Computed values

crystal  symmetry  case  theory  E_ads(H) on an anion [eV]
FeCrO3  R-3  (0001) surface  r2SCAN+U  -0.70
huanzalaite (magnesium tungstate)  -  (010) facet  r2SCAN meta-GGA  0.65
12R-Ba4ZrRu3O12  -  (01-12) facet  r2SCAN meta-GGA  -0.69
neodymium orthoferrite perovskite  -  (100) facet, on: anion  r2SCAN meta-GGA  -0.45
MnWO4 (manganese tungstate)  P2/c  (010) facet  r2SCAN+U  0.11
ZnMnTi2O6  R3  (0001) facet  r2SCAN+U  0.81
Na6MgO4  P6_3mc  (10-10) facet  r2SCAN meta-GGA  -0.14
zinc-blende cobalt(II) oxide  -  (110) facet  r2SCAN+U  0.09
ErVO3  Pnma  (121) surface  r2SCAN+U  -0.21
Bi6MoO12  R-3  (11-20) facet, on: anion  r2SCAN meta-GGA  -0.11
YMnW2O8  Pc  (010) surface, on: anion  r2SCAN+U  0.02
Mg3V2O8  Cmce  (010) surface, on: anion  r2SCAN meta-GGA  -0.37